First-principles data

Q: What does r2SCAN+rVV10 give for As2 B1 Ga1 (I-42d, #122)?
A: The magnetic moment per atom is 0.00 μB/atom.

Q: What does r2SCAN meta-GGA give for K3OF (R-3)?
A: The magnetic moment per atom is 0.00 μB/atom.

Q: What does r2SCAN+U give for O6 Rb1 V3 (C2/m, #12) (remark: the magnetic order is undecided)?
A: The magnetic moment per atom is 0.40 μB/atom.

Task: estimate the r2SCAN+U result for beta-VTeO4 (remark: the magnetic order is undecided).
Answer: magnetic moment per atom 0.17 μB/atom

Task: estimate the r2SCAN meta-GGA result for Al8 Fe4 V1 (I4/mmm, #139).
Answer: magnetic moment per atom 0.36 μB/atom

Q: What does r2SCAN meta-GGA give for Cs1 N2 O1 Re1 (Pbcm, #57)?
A: The magnetic moment per atom is 0.00 μB/atom.

Task: estimate the r2SCAN meta-GGA result for C2 N2 Ti3 V1 (I4/mmm, #139).
Answer: magnetic moment per atom 0.00 μB/atom

Task: estimate the r2SCAN+rVV10 result for Cu1 Hg1 Sb1 Se2 Te1 (Cmc21, #36).
Answer: magnetic moment per atom 0.00 μB/atom

Task: estimate the r2SCAN+U result for Co1 Li2 O4 Ti1 (P2/c, #13).
Answer: magnetic moment per atom 0.00 μB/atom

Q: What does r2SCAN+U give for F11 K3 Mn3 Rb1 (Amm2, #38) (remark: the magnetic order is undecided)?
A: The magnetic moment per atom is 0.00 μB/atom.

Task: estimate the HSEsol result for SrCd2P2 (P-3m1).
Answer: magnetic moment per atom 0.00 μB/atom

Q: What does r2SCAN meta-GGA give for Al1 Pd1 Sc1 (P63/mmc, #194)?
A: The magnetic moment per atom is 0.00 μB/atom.

Q: What does DFT (PBE) give for Fe4CoIr3 (P4/mmm)?
A: The magnetic moment per atom is 0.00 μB/atom.

Q: What does r2SCAN+rVV10 give for LiAs2F7 (Imm2)?
A: The magnetic moment per atom is 0.00 μB/atom.

Task: estimate the r2SCAN meta-GGA result for MnNi4In (F-43m).
Answer: magnetic moment per atom 0.95 μB/atom

Q: What does r2SCAN meta-GGA give for HfCoBC (P4/nmm) (remark: the magnetic order is undecided)?
A: The magnetic moment per atom is 0.03 μB/atom.

Task: estimate the r2SCAN+U result for Fr2 Mn1 O6 Te1 (P-3m1, #164).
Answer: magnetic moment per atom 0.00 μB/atom

Task: estimate the DFT (PBE) result for Br1 Nd1 Te1 (Pmmn, #59) (remark: 4f moments left out).
Answer: magnetic moment per atom 0.00 μB/atom

Task: estimate the r2SCAN meta-GGA result for N4 Ti2 Zr1 (Pnma, #62).
Answer: magnetic moment per atom 0.00 μB/atom

Task: estimate the DFT (PBE) result for Ir1 Li1 (Fd-3m, #227).
Answer: magnetic moment per atom 0.00 μB/atom

Task: estimate the r2SCAN+U+rVV10 result for Cl1 F2 Mn1 (I4/mcm, #140).
Answer: magnetic moment per atom 1.00 μB/atom

Q: What does DFT (PBE) give for Cs2 F6 In1 La1 (Fm-3m, #225)?
A: The magnetic moment per atom is 0.00 μB/atom.

Q: What does r2SCAN meta-GGA give for B2 Mo2 W1 (Cmmm, #65)?
A: The magnetic moment per atom is 0.00 μB/atom.

Q: What does r2SCAN+U give for Fe2V4O13 (P4/mmm)?
A: The magnetic moment per atom is 0.00 μB/atom.